At the GGA-PBEsol level, Rh3PdBi8 in C2/m (remark: doubtful: the cell and its end members may not have kept one structure) shows a formation energy referenced to the I4/mmm phases of Bi2Pd and Bi2Rh of -13.02 meV atom⁻¹.